Simulation summary

crystal & space group & system & theory & result \\
\hline
Cr1 F1 La1 O4 & C2/m, No. 12 & - & r²SCAN & average Bader volume of La 18.1 Å3; average Bader volume of Cr 7.3 Å3; average Bader volume of O 17.3 Å3; average Bader volume of F 17.2 Å3 \\
NaLaCu2F8 & I422 & - & r²SCAN shifted to the HSE06 gap & refractive index at 589 nm (E ⊥ c) 1.49; refractive index n$_c$ at 589 nm 1.52 \\
Ir1 Nd1 P1 & I4$_1$md, No. 109 & - & r²SCAN & average Bader volume of Nd 18.3 Å3; average Bader volume of Ir 22.8 Å3; average Bader volume of P 18.6 Å3 \\
AuIn2Ga & R3m & - & r²SCAN & interband imaginary permittivity ε″ at 3 eV 9.5; interband imaginary permittivity ε″ at 5 eV 2.5 \\
Ti4GaCN2 & P63/mmc & - & r²SCAN & occupation n_3d per Ti atom 2.6; titanium 3d band centre (filled states only, Fermi level at zero) -3.10 eV; occupation n_4s per Ga atom 1.2; gallium 4s band centre (filled states only, Fermi level at zero) -6.19 eV; occupation n_4p per Ga atom 2.3; gallium 4p band centre (filled states only, Fermi level at zero) -2.81 eV \\
K1 Mn5 Se8 & C2/m, No. 12 & - & r²SCAN & saturation magnetization 0.74 T; spin polarisation at the Fermi level 100 % \\
CaPd2Bi2 & P21/m & - & r²SCAN & 400–700 nm absorption cross section per volume of a sphere in water in the small-particle limit 21 μm²/μm³; 700–1350 nm absorption cross section per volume of a sphere in water in the small-particle limit 7.0 μm²/μm³ \\
As1 Ba1 Bi1 Pt2 & P2$_1$/m, No. 11 & - & r²SCAN & calculated E$_g$ 0.00 eV \\
Au1 Y1 Zn2 & Cmcm, No. 63 & - & r²SCAN & reflectance trough wavelength 530 nm; reflectance at the dip 47 % \\
ZrPTe & Immm & - & r²SCAN & worst-axis resistivity scaling figure of merit ρ$_0$ × λ 240 ×10⁻¹⁶ Ω m² \\
In1 Sn5 Sr2 & Immm, No. 71 & - & r²SCAN & intraband plasma frequency 6.43 eV; r.m.s. Fermi speed 10.2 ×10⁵ m/s; ρ$_0$ × λ 12.8 ×10⁻¹⁶ Ω m²; minimum unscreened plasma frequency 6.05 eV; plasma frequency along the direction where it is highest 7.06 eV; resistivity × MFP along the best axis 11.0 ×10⁻¹⁶ Ω m² \\
Fe2 Ge1 Si1 & P4/mmm, No. 123 & Mössbauer signal from 57Fe nuclei & r²SCAN & Fe isomer shift relative to α-Fe 0.33 mm/s; Fe Mössbauer ΔE$_Q$ 0.06 mm/s; V$_{zz}$(Fe) 0.35 ×10²¹ V/m²; electric field gradient asymmetry η at the iron nucleus 0.00 \\
Pt1 S2 Te3 Y6 & C2/m, No. 12 & - & r²SCAN+rVV10 & ε′(633 nm) 2.7; imaginary part of the dielectric function at 633 nm 6.8 \\
Au2Sb3Xe2F19 & P-1 & - & HSE & calculated direct gap E$_g$^dir 1.45 eV; calculated fundamental gap including spin–orbit effects 1.36 eV; calculated SOC-corrected minimum direct gap 1.42 eV \\
Ca1 Ga2 Zn1 & Cmcm, No. 63 & - & r²SCAN & elastic constant C$_{44}$ 11.9 GPa; elastic constant C$_{55}$ 54.9 GPa; elastic constant C$_{66}$ 31.7 GPa \\
Cu3 Mn4 S8 & Cm, No. 8 & - & r²SCAN & elastic constant C$_{44}$ 26.2 GPa; elastic constant C$_{55}$ 23.9 GPa; elastic constant C$_{66}$ 29.9 GPa; elastic constant C$_{15}$ -15.3 GPa; elastic constant C$_{25}$ 2.7 GPa; elastic constant C$_{35}$ -10.4 GPa \\
Co1 Fe1 Hf1 Zr1 & F-43m, No. 216 & - & r²SCAN & G-modulus 73.6 GPa; E-modulus 189 GPa; negative ratio of transverse to axial strain 0.28; crystal density 9.97 g/cm^3; bulk modulus B 145 GPa; universal elastic anisotropy (A$_U$) 0.19 \\
Ag5 F4 Se1 & I4/m, No. 87 & - & r²SCAN & unscreened free-carrier plasma energy ħω_p 1.90 eV; minimum Drude plasma frequency over polarization directions 1.32 eV; energy of the lowest-lying plasmon 1.11 eV; optical transparency window width ΔE above the plasmon 0.09 eV; solar absorptivity of the opaque material 77 %; visible light transmittance of a 10 nm film 80 % \\
C$_{11}$H$_{13}$N$_5$O$_4$S & P-1, No. 2 & - & HSE & calculated direct gap E$_g$^dir 4.00 eV; calculated fundamental gap including spin–orbit effects 3.96 eV \\
Au2 Pu1 Zn3 & P6/mmm, No. 191 & - & r²SCAN & reflectivity at 450 nm 53 %; reflectivity at 550 nm 61 %; reflectivity at 633 nm 65 %; reflectivity at 650 nm 66 % \\
Pd4 Sn4 Sr3 & C2/m, No. 12 & - & r²SCAN & N_4d(E$_F$) of Sr in states/(eV·Sr atom) 0.36; N_4d(E$_F$) of Pd in states/(eV·Pd atom) 0.24; N_5s(E$_F$) of Sn in states/(eV·Sn atom) 0.032; N_5p(E$_F$) of Sn in states/(eV·Sn atom) 0.62 \\
K3 Mo1 O4 & Pmn2$_1$, No. 31 & - & r²SCAN+U & formation energy per atom -1.95 eV/atom \\
K2 N4 P1 Ta1 & I-4, No. 82 & - & r²SCAN & formation energy per atom -0.96 eV/atom \\
ZrGa2-type TiAl$_2$ & - & - & r²SCAN & average partial charge on titanium by Bader partitioning 0.86 e; average partial charge on aluminum by Bader partitioning -0.43 e \\
O5 Ta2 & C2/m, No. 12 & - & r²SCAN & first-neighbor distance r(Ta–O) 1.84 angstrom \\
K2 Li1 S6 U2 & C2/m, No. 12 & - & r²SCAN+rVV10 & average partial charge on potassium by Bader partitioning 0.82 e; average partial charge on lithium by Bader partitioning 0.91 e; average partial charge on uranium by Bader partitioning 2.16 e; average partial charge on sulfur by Bader partitioning -1.15 e \\
As2 B1 K2 Rb1 & C2/c, No. 15 & - & r²SCAN+rVV10 & magnitude of the K quadrupole coupling constant 2.02 MHz; highest pure quadrupole resonance frequency of potassium 1.05 MHz; V$_{zz}$(B) -2.59 ×10²¹ V/m²; electric field gradient asymmetry η at the boron nucleus 0.01; magnitude of the B quadrupole coupling constant 2.54 MHz; highest pure quadrupole resonance frequency of boron 1.27 MHz \\
Ca2 La1 Pt1 & Cmcm, No. 63 & - & r²SCAN & average partial charge on calcium by Bader partitioning 1.17 e; average partial charge on lanthanum by Bader partitioning 0.20 e; average partial charge on platinum by Bader partitioning -2.54 e \\
Co4 Cu1 Fe1 Se8 & F-43m, No. 216 & - & r²SCAN & CBM effective mass 5.60 mₑ \\
Ge2 O7 S1 & Pmn2$_1$, No. 31 & - & r²SCAN+rVV10 & density of states effective mass of holes 21 mₑ; valence band effective density of states N$_v$ at 300 K 2.5e+21 cm⁻³; energy separation between the two highest valence bands 0.00 eV \\
Co1 O2 & Pnma, No. 62 & - & r²SCAN+U & occupation n_3d per Co atom 6.9; normalized first moment of the occupied Co 3d projected density of states about the VBM -3.49 eV; occupation n_2p per O atom 4.8; normalized first moment of the occupied O 2p projected density of states about the VBM -3.43 eV \\
Zr4RhGe & I422 & - & r²SCAN & calculated E$_g$ 0.00 eV \\